Relaxed structures from a DFT study of an adatom of Ni on free-standing monolayer arsenene (buckled honeycomb)

They can include metastable forms and reference structures, such as a clean host or a free molecule. Learned potentials proposed many of the starting structures, and made any amorphous part.

A slab (As72Ni, charge +2), relaxed in r2SCAN+rVV10:
73
Lattice="21.371 0 0 -10.6855 18.5078 0 0 0 17" pbc="T T F"
As 19.552 3.072 7.705
As -1.777 9.254 7.722
As -3.555 12.331 7.694
As 0.004 12.332 7.733
As 14.237 12.315 7.723
As -5.333 15.421 7.698
As 5.263 15.367 7.743
As 12.432 15.39 7.661
As 3.576 0.038 7.829
As 7.136 0.015 7.821
As 0.161 0.098 7.75
As 0.004 6.175 7.756
As 14.237 6.159 7.822
As 17.793 6.168 7.761
As 1.787 9.237 7.795
As 12.451 9.245 7.811
As 16.013 9.238 7.752
As 3.55 12.302 7.793
As 10.65 12.324 7.85
As 8.754 15.274 7.793
As -1.784 15.43 7.751
As 1.753 15.421 7.773
As 6.935 18.463 7.805
As 10.697 0.009 7.85
As 14.258 0.021 7.914
As 1.82 3.087 7.859
As 5.35 3.092 7.9
As 8.902 3.091 7.904
As 12.453 3.081 7.903
As 16.005 3.065 7.871
As 3.579 6.173 7.865
As 7.126 6.163 7.921
As 10.67 6.159 7.897
As 8.891 9.236 7.912
As 5.355 9.253 7.885
As 7.146 12.326 7.924
Ni 8.916 17.466 8.509
As -0.023 4.118 9.136
As -1.775 7.215 9.123
As -3.552 10.293 9.097
As -0.008 10.29 9.131
As 14.262 10.291 9.148
As -5.327 13.367 9.075
As -1.783 13.36 9.104
As 1.773 13.364 9.147
As 12.5 13.384 9.121
As -7.126 16.422 9.085
As -3.57 16.437 9.144
As 5.379 1.019 9.25
As 8.916 1.017 9.249
As 19.724 1.164 9.235
As 17.839 4.129 9.16
As 1.767 7.195 9.198
As 12.49 7.213 9.223
As 16.04 7.208 9.167
As 3.547 10.279 9.22
As 10.717 10.283 9.243
As 5.311 13.369 9.203
As -0.011 16.438 9.183
As 3.549 16.419 9.191
As 10.899 16.501 9.215
As 12.462 1.033 9.289
As 1.87 1.074 9.297
As 16.061 1.065 9.339
As 3.582 4.14 9.278
As 7.133 4.111 9.304
As 10.69 4.118 9.296
As 14.258 4.139 9.253
As 5.347 7.208 9.285
As 8.918 7.193 9.306
As 7.133 10.273 9.31
As 8.958 13.38 9.332
As 6.966 16.367 9.282

A slab (As72Ni, charge +2), relaxed in r2SCAN+rVV10:
73
Lattice="21.371 0 0 -10.6855 18.5078 0 0 0 17" pbc="T T F"
As 5.378 15.391 7.646
As 17.657 0.095 7.723
As -1.726 3.076 7.686
As -3.559 6.177 7.716
As -1.778 9.255 7.706
As -3.563 12.337 7.715
As -0.007 12.329 7.691
As 3.571 12.314 7.722
As -8.818 15.383 7.738
As -1.776 15.432 7.745
As 1.773 15.418 7.688
As 10.67 0.015 7.804
As 14.231 0.034 7.798
As 15.997 3.082 7.813
As 0.028 6.169 7.762
As 3.573 6.157 7.84
As 14.232 6.174 7.814
As 1.8 9.239 7.761
As 5.354 9.24 7.817
As 16.025 9.244 7.754
As 12.453 9.257 7.845
As -7.11 12.312 7.764
As 7.154 12.318 7.835
As 9.043 15.281 7.779
As -5.312 15.43 7.772
As -10.48 18.456 7.805
As 3.556 0.027 7.93
As 7.11 0.014 7.855
As 1.81 3.063 7.886
As 5.359 3.084 7.921
As 8.905 3.092 7.894
As 12.459 3.091 7.86
As 7.137 6.16 7.898
As 10.681 6.165 7.889
As 8.915 9.239 7.892
As 10.665 12.332 7.896
Ni 8.909 17.489 8.5
As 17.827 4.121 9.097
As -1.795 7.214 9.103
As -3.559 10.288 9.104
As -0.016 10.293 9.096
As -5.336 13.362 9.131
As -1.783 13.361 9.095
As 1.762 13.369 9.072
As 5.311 13.388 9.111
As 0.011 16.44 9.132
As 3.565 16.426 9.067
As 8.898 1.02 9.242
As 12.432 1.024 9.219
As 19.436 1.178 9.221
As -0.034 4.132 9.162
As 14.232 4.141 9.228
As 1.767 7.212 9.18
As 5.321 7.213 9.235
As 12.467 7.209 9.241
As 16.039 7.196 9.151
As 3.548 10.296 9.156
As 7.094 10.282 9.235
As 14.26 10.28 9.181
As 12.497 13.369 9.181
As -7.108 16.418 9.197
As -3.547 16.439 9.184
As 6.927 16.497 9.193
As 5.351 1.035 9.305
As 15.938 1.072 9.259
As 3.55 4.138 9.273
As 7.129 4.123 9.301
As 10.685 4.115 9.275
As 8.9 7.197 9.288
As 10.68 10.276 9.278
As 8.849 13.374 9.309
As 10.832 16.351 9.277
As 1.743 1.061 9.354

A slab (As72Ni, charge +2, net moment 2 μB), relaxed in r2SCAN+rVV10:
73
Lattice="21.371 0 0 -10.6855 18.5078 0 0 0 17" pbc="T T F"
As 0.001 0.008 6.992
As -1.793 3.275 7.782
As 1.794 3.275 7.786
As -8.749 15.324 7.766
As 8.751 15.324 7.761
As -6.957 18.432 7.775
As 6.957 18.432 7.768
As 5.365 3.103 7.981
As 16.006 3.103 7.974
As 10.686 12.314 7.961
As 8.911 3.077 8.073
As 12.459 3.077 8.069
As -3.548 6.218 8.11
As 3.548 6.218 8.113
As 7.116 6.184 8.076
As 10.685 6.172 8.062
As 14.254 6.185 8.073
As 0 6.278 8.118
As 8.89 9.255 8.066
As 12.481 9.255 8.067
As -7.077 12.329 8.094
As 7.076 12.328 8.09
As -5.251 15.374 8.099
As 5.25 15.373 8.091
As -3.529 18.478 8.1
As 3.528 18.478 8.093
As -5.314 9.271 8.183
As 5.313 9.271 8.182
As -0.001 18.48 8.175
As -1.774 9.288 8.283
As 1.773 9.287 8.282
As -3.531 12.33 8.274
As -0.001 12.339 8.338
As 3.529 12.329 8.269
As -1.757 15.404 8.27
As 1.755 15.404 8.266
As 1.647 0.954 8.613
As 19.723 0.953 8.61
As 10.685 16.607 8.602
As 5.287 1.037 9.345
As 16.083 1.037 9.337
As -0.001 4.087 9.275
As 17.829 4.063 9.349
As 8.938 13.415 9.328
As 12.431 13.414 9.332
As -7.149 16.467 9.258
As 7.147 16.467 9.251
As 3.541 4.063 9.354
As 7.109 4.107 9.425
As 10.686 4.122 9.449
As 14.262 4.106 9.42
As 8.911 7.199 9.449
As 12.46 7.199 9.448
As 10.685 10.306 9.411
As 8.89 1.058 9.5
As 12.481 1.058 9.496
As 5.36 7.176 9.509
As 16.01 7.174 9.507
As 7.155 10.286 9.496
As 14.215 10.285 9.498
As 5.372 13.376 9.547
As 3.582 16.476 9.546
As -1.792 7.173 9.57
As 1.791 7.173 9.571
As -3.588 10.273 9.649
As 3.587 10.274 9.647
As -5.373 13.376 9.553
As -3.582 16.476 9.554
As 0 16.482 9.638
As 0 10.274 9.703
As -1.793 13.378 9.695
As 1.793 13.378 9.691
Ni 10.684 18.505 10.008

A slab (As72Ni, charge +2, net moment 2 μB), relaxed in r2SCAN+rVV10:
73
Lattice="21.371 0 0 -10.6855 18.5078 0 0 0 17" pbc="T T F"
As -3.561 12.338 7.646
As -0.001 12.338 7.648
As -1.78 3.116 7.687
As 0.022 6.178 7.732
As 17.789 6.177 7.731
As 1.8 9.241 7.732
As 16.01 9.24 7.729
As -1.78 9.252 7.659
As 3.563 12.317 7.704
As 14.246 12.316 7.701
As -8.881 15.416 7.659
As -5.325 15.44 7.707
As -1.781 15.449 7.721
As 1.762 15.44 7.708
As 5.318 15.415 7.661
As 7.125 0.026 7.848
As 10.683 0.026 7.848
As 0.136 0.086 7.769
As 17.67 0.087 7.769
As 5.359 9.239 7.84
As 12.45 9.238 7.838
As 10.657 12.314 7.85
As 8.903 15.264 7.752
As 3.568 0.041 7.87
As 14.24 0.041 7.871
As 1.816 3.075 7.884
As 5.359 3.097 7.943
As 12.45 3.096 7.941
As 15.993 3.074 7.884
As 3.581 6.16 7.858
As 14.229 6.159 7.855
As 8.905 9.234 7.921
As 7.152 12.314 7.851
As 8.904 3.101 7.956
As 7.136 6.161 7.953
As 10.673 6.161 7.951
Ni 8.903 17.48 8.476
As -3.549 10.295 9.05
As -1.782 13.354 9.043
As -0.029 4.137 9.142
As 17.839 4.137 9.141
As -1.78 7.221 9.08
As -0.013 10.295 9.052
As 3.544 10.297 9.148
As 14.266 10.296 9.145
As -5.327 13.359 9.055
As 1.765 13.359 9.057
As 5.31 13.382 9.108
As 12.5 13.383 9.105
As -7.12 16.413 9.116
As -3.561 16.429 9.148
As -0.002 16.429 9.149
As 3.557 16.413 9.118
As 19.588 1.183 9.22
As 1.765 7.216 9.166
As 16.046 7.215 9.163
As 6.989 16.369 9.204
As 10.818 16.368 9.203
As 1.801 1.036 9.322
As 5.359 1.013 9.287
As 8.904 1.005 9.276
As 12.45 1.013 9.287
As 16.007 1.036 9.323
As 3.559 4.136 9.296
As 14.25 4.136 9.295
As 5.325 7.215 9.276
As 8.906 7.203 9.343
As 12.486 7.214 9.273
As 7.104 10.279 9.269
As 10.707 10.279 9.267
As 8.905 13.342 9.298
As 7.125 4.116 9.354
As 10.685 4.116 9.352

A slab (As72Ni), relaxed in r2SCAN+rVV10:
73
Lattice="21.371 0 0 -10.6855 18.5078 0 0 0 17" pbc="T T F"
As -1.781 3.112 7.67
As 0.028 6.175 7.714
As 17.783 6.176 7.714
As 1.805 9.241 7.727
As 16.006 9.241 7.728
As -1.78 9.252 7.652
As -3.563 12.34 7.652
As 0.002 12.34 7.652
As 3.571 12.313 7.714
As 14.24 12.313 7.715
As -8.879 15.411 7.671
As -5.323 15.444 7.714
As 1.764 15.444 7.714
As 5.32 15.409 7.671
As -1.78 15.451 7.727
As 0.145 0.084 7.821
As 17.665 0.083 7.822
As 8.906 15.256 7.821
As 3.564 0.05 7.903
As 7.127 0.031 7.863
As 10.685 0.031 7.864
As 14.249 0.05 7.904
As 1.824 3.06 7.902
As 15.986 3.061 7.904
As 3.59 6.156 7.863
As 14.221 6.157 7.864
As 5.369 9.237 7.863
As 12.442 9.238 7.864
As 7.167 12.313 7.903
As 10.644 12.314 7.903
As 5.356 3.092 7.957
As 8.906 3.1 7.968
As 12.455 3.092 7.959
As 7.138 6.162 7.967
As 10.674 6.162 7.968
As 8.906 9.24 7.958
Ni 8.905 17.48 8.513
As -1.78 7.213 9.044
As -3.548 10.29 9.032
As -0.012 10.29 9.032
As -5.329 13.36 9.045
As -1.78 13.352 9.032
As 1.769 13.36 9.044
As -0.041 4.14 9.105
As 17.852 4.14 9.106
As 1.757 7.215 9.137
As 16.054 7.216 9.138
As 3.535 10.295 9.137
As 14.276 10.296 9.138
As 5.299 13.389 9.105
As 12.511 13.391 9.106
As -7.12 16.403 9.106
As -3.558 16.422 9.138
As -0.001 16.421 9.138
As 3.561 16.402 9.106
As 19.592 1.198 9.197
As 6.978 16.367 9.198
As 10.832 16.366 9.198
As 1.808 1.043 9.342
As 5.364 1.009 9.289
As 8.906 1.002 9.273
As 12.448 1.009 9.29
As 16.004 1.044 9.343
As 3.555 4.14 9.289
As 7.123 4.113 9.348
As 10.688 4.113 9.348
As 14.255 4.141 9.29
As 5.32 7.211 9.272
As 8.905 7.199 9.348
As 12.49 7.212 9.274
As 7.097 10.275 9.289
As 10.713 10.275 9.29
As 8.905 13.337 9.342

A slab (As72Ni), relaxed in r2SCAN+rVV10:
73
Lattice="21.371 0 0 -10.6855 18.5078 0 0 0 17" pbc="T T F"
As 0.004 -0.001 7.381
As -1.784 3.13 7.575
As 1.783 3.126 7.583
As 5.344 3.085 7.616
As 8.907 3.08 7.639
As 12.462 3.08 7.636
As 16.025 3.087 7.609
As -3.569 6.196 7.638
As 3.568 6.195 7.638
As 7.122 6.173 7.634
As 10.685 6.168 7.63
As 14.249 6.174 7.635
As 8.9 9.252 7.63
As 12.472 9.252 7.633
As -7.103 12.319 7.639
As 7.103 12.319 7.631
As 10.686 12.336 7.607
As -8.868 15.399 7.581
As 8.869 15.4 7.573
As -7.085 18.489 7.587
As -3.535 18.5 7.645
As 3.534 18.5 7.637
As 7.083 18.489 7.571
As 0 6.184 7.663
As -5.337 9.256 7.661
As -1.776 9.262 7.691
As 1.774 9.261 7.688
As 5.337 9.256 7.655
As -3.553 12.34 7.694
As -0.001 12.339 7.712
As 3.55 12.34 7.686
As -5.33 15.416 7.67
As -1.778 15.414 7.696
As 1.775 15.414 7.691
As 5.328 15.415 7.658
As -0.001 18.501 7.664
As 1.852 1.07 8.921
As 19.525 1.065 8.899
As 10.684 16.368 8.913
As 5.353 1.023 8.983
As 8.908 1.034 9.024
As 12.465 1.033 9.021
As 16.02 1.022 8.972
As -0.002 4.093 8.984
As 3.56 4.125 8.979
As 7.118 4.111 8.997
As 10.686 4.116 9.005
As 14.253 4.11 8.994
As 17.809 4.123 8.974
As -1.79 7.191 9.038
As 1.789 7.192 9.037
As 5.348 7.198 9.017
As 8.907 7.197 9.001
As 12.463 7.196 9.003
As 16.022 7.197 9.02
As 3.569 10.278 9.048
As 7.126 10.277 9.013
As 10.684 10.288 8.99
As 14.243 10.276 9.019
As -5.353 13.361 9.042
As 5.352 13.362 9.032
As 8.893 13.361 8.969
As 12.475 13.36 8.975
As -7.143 16.461 8.99
As -3.563 16.461 9.045
As 3.563 16.461 9.036
As 7.14 16.462 8.977
As -3.569 10.278 9.054
As 0 10.279 9.075
As -1.783 13.367 9.079
As 1.784 13.367 9.074
As 0.001 16.458 9.056
Ni -10.682 18.504 9.619

A slab (As72Ni), relaxed in r2SCAN+rVV10:
73
Lattice="21.371 0 0 -10.6855 18.5078 0 0 0 17" pbc="T T F"
As -1.779 9.251 7.624
As -3.563 12.342 7.625
As 0.005 12.342 7.622
As -1.778 3.114 7.661
As 0.032 6.174 7.701
As 17.782 6.174 7.7
As 1.81 9.239 7.709
As 16.004 9.239 7.71
As 3.575 12.312 7.695
As 14.239 12.313 7.697
As -8.878 15.412 7.657
As -5.322 15.448 7.701
As 1.764 15.448 7.698
As 5.321 15.412 7.655
As -1.779 15.456 7.712
As 0.149 0.086 7.812
As 17.666 0.087 7.809
As 8.907 15.256 7.806
As 7.129 0.037 7.874
As 10.684 0.037 7.872
As 3.567 0.054 7.905
As 14.246 0.053 7.9
As 1.83 3.062 7.905
As 15.984 3.062 7.902
As 3.596 6.155 7.872
As 14.218 6.155 7.87
As 5.374 9.234 7.867
As 12.44 9.234 7.867
As 7.169 12.312 7.896
As 10.645 12.312 7.897
As 5.36 3.095 7.979
As 8.907 3.103 7.998
As 12.453 3.095 7.977
As 7.141 6.161 7.995
As 10.673 6.161 7.995
As 8.907 9.237 7.972
Ni 8.907 17.48 8.496
As -1.779 7.216 9.023
As -3.545 10.292 9.005
As -0.012 10.292 9.003
As -5.326 13.359 9.022
As -1.778 13.35 9.005
As 1.768 13.359 9.02
As -0.042 4.142 9.098
As 17.855 4.142 9.097
As 1.754 7.22 9.129
As 16.06 7.219 9.128
As 3.532 10.299 9.125
As 14.281 10.299 9.126
As 5.299 13.392 9.09
As 12.514 13.392 9.092
As -7.119 16.4 9.096
As -3.557 16.417 9.13
As 0 16.417 9.128
As 3.562 16.401 9.093
As 19.591 1.197 9.186
As 6.98 16.368 9.181
As 10.834 16.368 9.183
As 1.806 1.043 9.34
As 5.363 1.006 9.302
As 8.907 0.998 9.291
As 12.451 1.006 9.299
As 16.007 1.042 9.336
As 3.552 4.142 9.302
As 14.261 4.141 9.299
As 5.317 7.216 9.288
As 12.496 7.216 9.287
As 7.097 10.281 9.294
As 10.717 10.28 9.294
As 8.907 13.341 9.332
As 7.123 4.113 9.378
As 10.692 4.113 9.377
As 8.907 7.204 9.374

A slab (As72Ni, charge +1, net moment 1 μB), relaxed in r2SCAN+rVV10:
73
Lattice="21.371 0 0 -10.6855 18.5078 0 0 0 17" pbc="T T F"
As 19.556 3.087 7.651
As 0.005 6.177 7.691
As 17.78 6.179 7.73
As 1.788 9.242 7.73
As -1.788 9.263 7.683
As -3.564 12.34 7.705
As -0.004 12.344 7.698
As 3.554 12.307 7.739
As -5.332 15.429 7.735
As 5.273 15.381 7.695
As 12.46 15.387 7.678
As 0.167 0.089 7.757
As 1.825 3.081 7.831
As 3.589 6.173 7.82
As 16.005 9.243 7.771
As 14.241 12.311 7.758
As 8.822 15.274 7.789
As -1.79 15.442 7.769
As 1.747 15.439 7.755
As 6.938 18.504 7.784
As 3.577 0.039 7.855
As 7.138 0.021 7.861
As 10.691 0.021 7.885
As 14.25 0.04 7.912
As 5.358 3.09 7.912
As 15.985 3.073 7.88
As 7.138 6.164 7.939
As 14.222 6.163 7.873
As 8.903 9.238 7.946
As 12.447 9.243 7.879
As 5.366 9.254 7.852
As 7.159 12.327 7.902
As 10.652 12.315 7.892
As 8.907 3.096 7.955
As 12.449 3.09 7.956
As 10.674 6.163 7.963
Ni 8.901 17.483 8.482
As -0.037 4.126 9.07
As 17.846 4.134 9.113
As -1.774 7.212 9.062
As 1.756 7.199 9.121
As -3.548 10.289 9.086
As -0.009 10.286 9.069
As -5.331 13.366 9.097
As -1.781 13.355 9.092
As 1.771 13.36 9.094
As 5.297 13.372 9.141
As 12.498 13.386 9.14
As -7.137 16.419 9.105
As 3.551 16.412 9.149
As 19.672 1.179 9.186
As 3.56 4.15 9.241
As 16.052 7.207 9.171
As 3.533 10.28 9.153
As 14.268 10.292 9.184
As -3.573 16.434 9.169
As -0.011 16.43 9.186
As 6.956 16.363 9.217
As 10.859 16.459 9.196
As 5.364 1.02 9.265
As 8.908 1.013 9.285
As 12.46 1.021 9.31
As 1.841 1.078 9.285
As 16.041 1.062 9.326
As 7.116 4.114 9.324
As 10.683 4.115 9.349
As 14.257 4.138 9.289
As 5.325 7.215 9.251
As 8.9 7.197 9.34
As 12.485 7.212 9.287
As 7.108 10.281 9.289
As 10.703 10.281 9.293
As 8.927 13.37 9.33

A slab (As72Ni, charge +1, net moment 1 μB), relaxed in r2SCAN+rVV10:
73
Lattice="21.371 0 0 -10.6855 18.5078 0 0 0 17" pbc="T T F"
As 0.02 0.013 7.221
As -1.805 3.233 7.615
As 1.807 3.219 7.641
As -8.79 15.331 7.617
As 8.793 15.33 7.62
As -6.993 18.467 7.64
As 6.984 18.462 7.617
As 5.373 3.104 7.837
As 15.994 3.106 7.814
As 10.684 12.302 7.816
As 12.451 3.08 7.948
As -3.567 6.225 7.923
As 3.567 6.221 7.936
As 14.245 6.186 7.945
As 0.002 6.251 7.914
As 8.892 9.247 7.948
As 12.477 9.248 7.946
As -7.081 12.309 7.924
As 7.08 12.309 7.926
As -5.272 15.387 7.915
As 5.273 15.385 7.908
As -3.514 18.489 7.938
As 3.511 18.489 7.925
As 8.915 3.08 7.956
As 7.123 6.184 7.956
As 10.684 6.17 7.958
As -5.325 9.266 8.019
As 5.324 9.265 8.024
As -0.002 18.489 8.026
As -1.774 9.285 8.076
As 1.774 9.284 8.079
As -3.534 12.333 8.077
As -0.001 12.341 8.139
As 3.533 12.332 8.076
As -1.761 15.405 8.082
As 1.758 15.405 8.077
As 19.609 1.02 8.686
As 10.687 16.477 8.688
As 1.772 1.024 8.75
As -0.006 4.071 9.088
As -7.164 16.472 9.087
As 7.162 16.477 9.078
As 5.309 1.029 9.182
As 16.063 1.032 9.162
As 3.542 4.085 9.182
As 17.827 4.083 9.159
As 8.922 13.399 9.164
As 12.448 13.4 9.161
As 7.104 4.105 9.294
As 10.686 4.117 9.335
As 14.267 4.104 9.279
As 8.907 7.199 9.335
As 12.465 7.199 9.33
As 16.024 7.18 9.346
As 7.142 10.29 9.35
As 10.685 10.307 9.28
As 14.229 10.289 9.347
As 8.892 1.043 9.358
As 12.481 1.043 9.35
As -1.785 7.169 9.356
As 1.782 7.17 9.363
As 5.347 7.182 9.356
As -3.577 10.275 9.448
As -5.372 13.381 9.357
As 5.371 13.383 9.355
As -3.588 16.47 9.365
As 3.588 16.472 9.355
As -0.001 10.27 9.491
As 3.576 10.277 9.45
As -1.794 13.374 9.493
As 1.793 13.376 9.491
As 0 16.469 9.453
Ni 10.673 18.505 9.779

A slab (As72Ni, charge +1, net moment 1 μB), relaxed in r2SCAN+rVV10:
73
Lattice="21.371 0 0 -10.6855 18.5078 0 0 0 17" pbc="T T F"
As -10.645 18.492 7.081
As 1.807 3.241 7.645
As 8.786 15.326 7.62
As 6.993 18.444 7.635
As -1.786 3.237 7.651
As -8.801 15.346 7.686
As -7.004 18.463 7.695
As 16.009 3.101 7.845
As 5.371 3.101 7.871
As 10.69 12.306 7.854
As 5.262 15.377 7.933
As 8.913 3.08 7.978
As 12.458 3.079 7.963
As -3.554 6.216 7.975
As 3.566 6.224 7.982
As 7.12 6.185 7.988
As 10.686 6.171 7.977
As 14.253 6.184 7.97
As 0.001 6.264 7.964
As 8.891 9.249 7.98
As 12.479 9.251 7.977
As -7.087 12.323 7.982
As 7.079 12.307 7.959
As -5.285 15.392 7.977
As -3.531 18.488 7.983
As 3.527 18.483 7.952
As -5.321 9.268 8.065
As -1.777 9.287 8.137
As 1.773 9.286 8.137
As 5.322 9.265 8.073
As -3.54 12.336 8.135
As 3.529 12.328 8.122
As -1.769 15.407 8.128
As 1.753 15.404 8.115
As -0.003 18.486 8.05
As -0.005 12.34 8.191
As 19.696 0.968 8.592
As 1.684 1.011 8.687
As 10.652 16.544 8.673
As 0.011 4.075 9.12
As 7.161 16.461 9.093
As 5.294 1.037 9.232
As 16.085 1.025 9.189
As 3.535 4.076 9.21
As 17.839 4.064 9.203
As 8.922 13.412 9.185
As 12.433 13.408 9.221
As -7.174 16.48 9.155
As 7.107 4.104 9.322
As 14.272 4.099 9.301
As 10.685 10.307 9.313
As 8.893 1.047 9.384
As 12.487 1.045 9.368
As 10.691 4.116 9.35
As -1.784 7.169 9.416
As 1.785 7.17 9.416
As 5.35 7.179 9.401
As 8.912 7.197 9.361
As 12.467 7.195 9.353
As 16.023 7.174 9.384
As 7.146 10.292 9.389
As 14.223 10.288 9.389
As -5.377 13.384 9.419
As 5.371 13.383 9.389
As -3.591 16.474 9.417
As 3.587 16.47 9.387
As -3.582 10.278 9.504
As -0.002 10.273 9.549
As 3.577 10.279 9.504
As -1.796 13.379 9.545
As 1.792 13.379 9.535
As -0.002 16.474 9.488
Ni 21.363 -0.001 9.919

A slab (As72Ni, charge +1, net moment 1 μB), relaxed in HSE06:
73
Lattice="21.3954 0 0 -10.6977 18.5289 0 0 0 17" pbc="T T F"
As 19.58 3.102 7.649
As 0.01 6.185 7.705
As 17.804 6.186 7.735
As -1.787 9.272 7.688
As 1.793 9.25 7.746
As 3.557 12.316 7.75
As -3.566 12.353 7.702
As -0.003 12.357 7.702
As -5.337 15.449 7.733
As 5.265 15.388 7.701
As 12.482 15.397 7.669
As 0.201 0.102 7.771
As 3.598 6.183 7.842
As 16.025 9.253 7.767
As 14.26 12.326 7.754
As 8.817 15.282 7.818
As -1.792 15.461 7.769
As 1.746 15.458 7.759
As 6.928 18.519 7.814
As 3.59 0.046 7.87
As 7.151 0.024 7.866
As 10.708 0.023 7.889
As 14.274 0.042 7.932
As 1.836 3.09 7.853
As 5.367 3.097 7.93
As 16.004 3.075 7.895
As 14.239 6.169 7.878
As 5.375 9.267 7.87
As 12.46 9.254 7.882
As 7.173 12.345 7.925
As 10.663 12.33 7.906
As 8.92 3.102 7.963
As 12.467 3.094 7.966
As 7.148 6.173 7.953
As 10.689 6.171 7.97
As 8.914 9.251 7.96
Ni 8.913 17.504 8.487
As -0.042 4.128 9.074
As 17.868 4.139 9.114
As -1.779 7.219 9.063
As 1.756 7.206 9.134
As -3.554 10.3 9.077
As -0.012 10.298 9.07
As -5.337 13.38 9.085
As -1.785 13.369 9.084
As 1.769 13.374 9.092
As 5.295 13.383 9.147
As 12.517 13.401 9.134
As -7.149 16.433 9.097
As 19.715 1.191 9.173
As 16.07 7.216 9.165
As 3.534 10.29 9.162
As 14.286 10.304 9.174
As -0.016 16.447 9.181
As 3.547 16.424 9.151
As 6.936 16.371 9.221
As -3.579 16.45 9.162
As 10.891 16.484 9.182
As 5.379 1.019 9.272
As 8.922 1.012 9.282
As 12.472 1.021 9.314
As 1.86 1.086 9.303
As 16.052 1.071 9.349
As 7.128 4.119 9.33
As 14.271 4.145 9.293
As 3.569 4.159 9.257
As 5.334 7.225 9.262
As 8.912 7.204 9.344
As 12.501 7.22 9.285
As 7.117 10.292 9.301
As 10.717 10.29 9.296
As 10.696 4.12 9.35
As 8.942 13.377 9.351

A slab (As72Ni, charge +1, net moment 1 μB), relaxed in HSE06:
73
Lattice="21.3954 0 0 -10.6977 18.5289 0 0 0 17" pbc="T T F"
As 10.683 18.522 6.998
As -1.806 3.236 7.58
As 1.801 3.232 7.598
As -8.799 15.348 7.575
As 8.811 15.356 7.606
As -6.999 18.475 7.595
As 7.006 18.483 7.608
As 5.378 3.106 7.826
As 16.013 3.105 7.814
As 10.695 12.316 7.81
As -3.567 6.227 7.925
As 3.565 6.222 7.945
As 14.264 6.19 7.948
As 0.003 6.268 7.909
As 12.493 9.258 7.946
As -7.089 12.327 7.92
As 7.093 12.332 7.942
As -5.268 15.398 7.904
As 5.281 15.402 7.923
As -3.527 18.506 7.942
As 3.528 18.507 7.943
As 8.924 3.081 7.961
As 12.468 3.081 7.956
As 7.13 6.189 7.961
As 10.696 6.176 7.962
As -5.328 9.276 8.026
As 5.329 9.276 8.043
As 8.901 9.258 7.955
As 0 18.507 8.042
As -1.775 9.296 8.091
As 1.78 9.296 8.101
As -3.534 12.344 8.088
As 3.541 12.347 8.104
As -1.757 15.423 8.099
As 1.766 15.423 8.104
As 0.004 12.355 8.163
As 1.673 0.966 8.541
As 19.722 0.985 8.574
As 10.714 16.587 8.571
As -7.176 16.486 9.045
As -0.008 4.072 9.05
As 17.86 4.072 9.142
As 12.456 13.432 9.137
As 7.183 16.5 9.066
As 5.287 1.026 9.16
As 16.105 1.034 9.161
As 3.532 4.065 9.162
As 8.948 13.431 9.158
As 7.107 4.103 9.289
As 10.698 4.121 9.335
As 14.288 4.107 9.277
As 8.918 7.206 9.335
As 12.481 7.207 9.326
As 16.044 7.184 9.344
As 10.7 10.322 9.274
As 14.243 10.305 9.341
As 8.894 1.044 9.359
As 12.5 1.046 9.358
As -1.786 7.171 9.355
As 1.781 7.172 9.368
As 5.351 7.181 9.361
As 7.156 10.304 9.357
As -5.38 13.398 9.351
As 5.385 13.402 9.372
As -3.597 16.486 9.364
As 3.601 16.491 9.372
As -3.582 10.286 9.455
As -0.001 10.279 9.506
As 3.583 10.287 9.471
As -1.797 13.389 9.504
As 1.798 13.391 9.512
As 0.002 16.489 9.469
Ni 10.69 18.523 10.002

A slab (As72Ni), relaxed in HSE06:
73
Lattice="21.3954 0 0 -10.6977 18.5289 0 0 0 17" pbc="T T F"
As -1.784 3.119 7.64
As -1.784 9.262 7.614
As -3.57 12.355 7.616
As 0.002 12.356 7.614
As -8.891 15.426 7.645
As 5.324 15.426 7.641
As 0.032 6.182 7.69
As 17.797 6.181 7.693
As 1.812 9.249 7.706
As 16.017 9.248 7.71
As 3.578 12.324 7.692
As 14.25 12.323 7.696
As -5.331 15.467 7.694
As -1.784 15.476 7.707
As 1.763 15.468 7.691
As 0.152 0.091 7.829
As 17.674 0.089 7.828
As 8.917 15.263 7.832
As 7.133 0.038 7.878
As 10.695 0.038 7.878
As 3.562 0.058 7.915
As 14.265 0.059 7.916
As 1.831 3.059 7.913
As 15.996 3.058 7.916
As 3.6 6.161 7.875
As 14.229 6.16 7.88
As 5.38 9.245 7.877
As 12.449 9.245 7.881
As 7.183 12.327 7.918
As 10.646 12.326 7.921
As 5.363 3.097 7.991
As 8.914 3.107 8.01
As 12.465 3.097 7.994
As 7.148 6.168 8.009
As 10.681 6.168 8.011
As 8.915 9.249 7.995
Ni 8.912 17.5 8.499
As -1.782 7.223 9.006
As -3.55 10.304 8.992
As -0.016 10.304 8.989
As -5.335 13.374 9.008
As -1.784 13.365 8.99
As 1.768 13.375 9.005
As -0.051 4.146 9.08
As 17.88 4.145 9.082
As 1.751 7.227 9.12
As 16.078 7.226 9.123
As 3.531 10.312 9.121
As 14.297 10.311 9.125
As 5.298 13.414 9.083
As 12.529 13.413 9.087
As -7.135 16.414 9.084
As -3.565 16.433 9.121
As -0.003 16.433 9.121
As 3.568 16.413 9.081
As 19.614 1.209 9.167
As 6.975 16.384 9.169
As 10.85 16.383 9.171
As 5.366 1.004 9.305
As 8.913 0.996 9.292
As 12.461 1.003 9.306
As 3.552 4.149 9.304
As 14.276 4.147 9.307
As 5.319 7.224 9.291
As 12.509 7.223 9.294
As 7.099 10.291 9.308
As 10.729 10.291 9.31
As 1.807 1.046 9.355
As 16.021 1.045 9.356
As 7.127 4.116 9.385
As 10.7 4.116 9.386
As 8.914 7.21 9.386
As 8.913 13.355 9.36
